Computed values

(010)-oriented orthorhombic Hg2ZnTe3 surface (Imm2, #44), 20.0 Å film; Stillinger-Weber (force field); specific surface energy 0.4 J/m^2
(010)-oriented monoclinic TiPdSi2 surface (P2_1/m, #11), 5.3 Å film; PBEsol; specific surface energy 1.6 J/m^2
(0001)-oriented dhcp Al surface (P6_3/mmc, #194), 16.2 Å film; rSCAN; specific surface energy 0.9 J/m^2; vs observed: Al (Fm-3m): mean surface energy 0.98 J/m²
(010)-oriented monoclinic InScAl2O6 surface (P2_1/c, #14), 5.1 Å film; PBE; specific surface energy 0.8 J/m^2
(10-10)-oriented hexagonal Mg2Zn surface (P-62m, #189), 13.9 Å film; PBE; specific surface energy 0.7 J/m^2
MoCo (P4/mmm), (101) surface, 12.8 Å film; r2SCAN (remark: doubtful: it includes the strain energy of another functional's geometry); specific surface energy 2.8 J/m^2
PbCdTe2 (R-3m), (11-20) surface, 11.2 Å film; RPBE (remark: doubtful: it includes the strain energy of another functional's geometry); specific surface energy 0.3 J/m^2
(110)-oriented B2 NiAl surface (Pm-3m, #221), 8.0 Å film; SevenNet-l3i5 (machine-learned potential); specific surface energy 1.5 J/m^2